First-principles data

Compound; Space group; System; Functional; Remark; Result
ErAu4; I4/m; (110) surface, 4.7 Å film; BEEF-vdW; -; "density of states within about 0.2 eV of the Fermi level 1.635 states/eV per atom; spin polarisation near the Fermi level -83.02 %; largest spin moment on one atom 2.486 μB"
Sc3BiTe2; Immm; (001) face, 6.2 Å film; optB86b-vdW; -; density of states within about 0.2 eV of the Fermi level 0.719 states/eV per atom
Mn2FeAl3; P4/mmm; (101) face, 5.4 Å film; HSE06 hybrid DFT; -; "density of states within about 0.2 eV of the Fermi level 0.287 states/eV per atom; spin polarisation near the Fermi level 19.36 %; largest spin moment on one atom 4.180 μB"
Ni3Cu; C2/m; (010) face, 3.7 Å film; r2SCAN meta-GGA; -; "density of states within about 0.2 eV of the Fermi level 0.826 states/eV per atom; spin polarisation near the Fermi level -63.64 %; largest spin moment on one atom 0.881 μB"
PtAg5; P-62m; (10-10) face, 4.3 Å film; r2SCAN+SOC; -; density of states within about 0.2 eV of the Fermi level 0.331 states/eV per atom
Sc5SbSe5; -; (100) film, about 12 Å thick (on the ordered crystal's own axes); r2SCAN meta-GGA; -; density of states within about 0.2 eV of the Fermi level 0.474 states/eV per atom
LaAu3As2; P-1; (100) face, 8.4 Å film; HSE06 hybrid DFT; -; density of states within about 0.2 eV of the Fermi level 0.145 states/eV per atom
Ru6Pt; C2/m; (100) face, 13.3 Å film; r2SCAN meta-GGA; -; density of states within about 0.2 eV of the Fermi level 1.150 states/eV per atom
Hf4MoPd3; P4/mmm; -; vdW-DF-cx; -; density of states within about 0.2 eV of the Fermi level 0.863 states/eV per atom
LaCoPdP2; -; (110)-oriented film, about 8 Å thick ({100} on the underlying tetragonal axes), with Fe for the outermost Co; r2SCAN meta-GGA; -; "density of states within about 0.2 eV of the Fermi level 0.532 states/eV per atom; spin polarisation near the Fermi level -21.34 %; largest spin moment on one atom 2.807 μB"
Pd8Te; I4/mmm; (100) face, 8.3 Å film; r2SCAN+SOC; -; density of states within about 0.2 eV of the Fermi level 1.109 states/eV per atom
MgLaCu2Ga2; P-3m1; -; DFT-LDA; -; density of states within about 0.2 eV of the Fermi level 0.608 states/eV per atom
Cs2IrCl4Br2; I4/mmm; (100) surface, 7.4 Å film; DFT-LDA; -; "density of states within about 0.2 eV of the Fermi level 0.930 states/eV per atom; spin polarisation near the Fermi level -65.05 %; largest spin moment on one atom 0.557 μB"
Ag3Cu7; P4/mmm; (101) face, 8.4 Å film; r2SCAN meta-GGA; -; density of states within about 0.2 eV of the Fermi level 0.306 states/eV per atom
Ag2Al; C2/c; (001) face, 6.9 Å film; HSE06 hybrid DFT; doubtful; density of states within about 0.2 eV of the Fermi level 0.442 states/eV per atom
TiTa8; I4/mmm; (100) face, 14.7 Å film; r2SCAN meta-GGA; -; density of states within about 0.2 eV of the Fermi level 1.116 states/eV per atom
Ti2VGe2; P4/mbm; (100) surface, 13.1 Å film; BEEF-vdW; -; "density of states within about 0.2 eV of the Fermi level 0.738 states/eV per atom; spin polarisation near the Fermi level -5.74 %; largest spin moment on one atom 1.478 μB"
RuPt; R-3m; (11-20) face, 4.1 Å film; MS-PBEl; -; density of states within about 0.2 eV of the Fermi level 1.827 states/eV per atom
Ti2Fe; I4/mmm; (110) surface, 8.3 Å film; HSE12; -; density of states within about 0.2 eV of the Fermi level 0.343 states/eV per atom
NiAg2Al5; R3m; (11-20) face, 4.3 Å film; DFT-LDA; doubtful: the cells may differ in a second way, such as a distortion that only some of them made, so their differences needn't come from the stated change; density of states within about 0.2 eV of the Fermi level 0.539 states/eV per atom
Pd7CuP2; I4/mmm; (100) face, 7.8 Å film; HSE06 hybrid DFT; -; density of states within about 0.2 eV of the Fermi level 0.369 states/eV per atom
half-Heusler ErNiSb; F-43m; (110) face, 8.8 Å film; DFT (PBEsol); -; "density of states within about 0.2 eV of the Fermi level 2.709 states/eV per atom; spin polarisation near the Fermi level -84.68 %; largest spin moment on one atom 2.627 μB"
Ti5Ru4Al; P4/mmm; (110) face, 8.7 Å film; HSE06 hybrid DFT; -; density of states within about 0.2 eV of the Fermi level 0.523 states/eV per atom
Mg2TiAu3; P4/mmm; (101) face, 12.1 Å film; DFT (PBEsol); -; "density of states within about 0.2 eV of the Fermi level 0.597 states/eV per atom; spin polarisation near the Fermi level 11.87 %; largest spin moment on one atom 0.783 μB"